{"compound": "EtCpH adsorbed on Ni/Si-terminated NiSi(010) (axes b < a < c)", "system": "EtCpH: 1-ethylcyclopentadiene", "method": "r²SCAN+rVV10//rev-vdW-DF2", "remark": "the same calculation in rev-vdW-DF2 missed its lab check on binding energies", "harmonic Gibbs free energy of adsorption at 10 Pa and 200 °C [eV]": -1.34, "harmonic Gibbs free energy of adsorption at 10 Pa and 300 °C [eV]": -1.03, "harmonic Gibbs free energy of adsorption at 10 Pa and 400 °C [eV]": -0.73}
{"compound": "amorphous oxide with a metal composition of In:Ga:Zn = 2:2:1", "system": "In atom (bonded to 6 O; 3.89 Å from the defect) at interstitial H (charge -1; as H on metal; nearest metals In at 1.8 Å, In at 1.9 Å, Ga at 2.7 Å, Ga at 3.2 Å and In at 3.4 Å)", "method": "r²SCAN", "remark": "not checked against measurements; a learned potential made the glass; usually not the lowest form at this charge; without the cell's charged background, about 0.2 eV higher per unit of positive charge; with the core hole its sign may differ", "initial-state In 1s core-level shift (CLS) from the mean In binding energy in the defect-free film [eV]": -0.40, "change in the atom's initial-state In 1s binding energy on introducing the defect [eV]": -0.02}
{"compound": "β-trisilicon tetranitride", "system": "interstitial hydrogen, total magnetic moment 1 μB for q = 0 and 0 μB for q = -1, metastable configuration at q = 0", "method": "DD-r²SCAN", "remark": "one charge is never the lowest (negative U); from an extrapolated curve; such barriers missed their lab check, and real ones can be far lower", "Eb,p (classical, CC diagram, q = -1 before capture) [eV]": 0.23}
{"compound": "the aqueous oxidation of the Ge-H bond of GeH2(SiH3)-H (a cluster model of SiGe) by HO2⁻", "system": "3 further explicit waters, etchant at 1 mol/L, one-step oxidation", "method": "DLPNO-CCSD(T)/CBS//B3LYP-D4 plus ωB97M-V/SMD solvation", "remark": "this method missed its lab check; B3LYP-D4 and ωB97M-V disagree, so the saddle may be misplaced; ωB97M-V's barriers for Ge and SiGe are far above those from measured etch rates", "Gibbs free energy barrier at 25 °C (largest rise from the reactants or any preceding minimum) [kJ mol⁻¹]": 112.5, "common logarithm of the transition-state theory (TST) rate per bond per second in 1 molar etchant at 25 °C": -6.9}
{"compound": "Zr on free-standing graphene with a quadruple vacancy formed by removing one C and its three nearest neighbours", "system": "transition state for permeation through the layer", "method": "r²SCAN+rVV10", "distance of the atom from the monolayer mid-plane [Å]": 0.02, "QTAIM charge of Zr [e]": 2.15, "Hirshfeld moment on Zr [μ_B]": 0.00, "total spin magnetic moment [μ_B]": 0, "shortest Zr–C interatomic distance [Å]": 2.33, "energy required to deform the sheet [eV]": 5.08}
{"compound": "C", "space_group": "Fd-3m", "system": "Cl migration by the interstitial mechanism, path: the lowest for long-range travel, charge +1", "method": "HSE", "barrier height for migration [eV]": 0.82}
{"compound": "gaseous SnMe3(dmp)", "system": "name: (3-dimethylaminopropyl)trimethyltin", "method": "B2GP-PLYP-D3(BJ)//ωB97X-D3(BJ)", "remark": "not checked against measurements", "ionisation energy (vertical) [eV]": 8.23, "first adiabatic ionization energy (cation relaxes to a rearranged structure) [eV]": 7.02}
{"compound": "wurtzite AlN with Ti on 2.08% of the cation sites and C on 2.08% of the anion sites", "system": "fully relaxed, single Al47TiCN47 SQS, single domain", "method": "GGA-PBEsol", "remark": "not checked against measurements", "piezoelectric modulus e33 [C/m²]": 1.62, "piezoelectric modulus e31 [C/m²]": -0.63, "piezoelectric modulus e15 [C/m²]": -0.32, "e31,f piezoelectric coefficient of a substrate-clamped film [C/m²]": -1.14}